Calculated properties

At the r2SCAN+rVV10 level, Al₆Cd₂Te₁₁ (#5) shows a B0 of 31 GPa.
At the r2SCAN+rVV10 level, the (101̄0) 2H-SiC surface shows an ionization potential (IP) of 5.80 eV. Experiment gives SiC (phase not stated) an ionisation energy of 6.46 eV (p-type; sum of electron affinity and band gap).
At the r2SCAN+rVV10 level, H in an interstitial position (Hᵢ) in GeB₃₁P₃₂ (#215) shows a binding energy of a single interstitial H atom of -1.25 eV, a V(host + one H atom) − V(host) of 3.0 Å3 and a change in total magnetic moment of the cell on adding one H atom of 0.00 μ_B.
According to r2SCAN, Ca₃Si₂Se₆ (#12) has a cell volume per atom of 27.9 A^3/atom.
At the HSE06 level, BiRbO₃ (#148) shows a calculated Eg (direct) of 2.68 eV and a calculated band gap in the presence of spin-orbit coupling of 2.57 eV.
At the r2SCAN+rVV10 level, ordered Mg₀.₅Cd₀.₅Te (#115) shows a density of 4.79 g cm⁻³, an energy relative to competing phases of 3 meV per atom and a cohesive energy of 2.81 eV/atom.
According to r2SCANh, Al₁₆InCu₇Ag₈S₃₂ (#8) has a net magnetic moment μ of 0.00 μ_B/atom.
According to a learned potential, on a structure that the potential relaxed and DFT didn't, La6Mg16Si7 (Fm-3m) has a mean atomic volume of the structure optimised with a machine-learned potential and not with DFT of 22.07 A^3/atom, a ΔEf with both energy and relaxation from an ML potential instead of DFT of -0.191 eV/atom and an energy relative to competing phases from a machine-learning potential, on a geometry optimized with the potential but not with DFT of 202 meV per atom.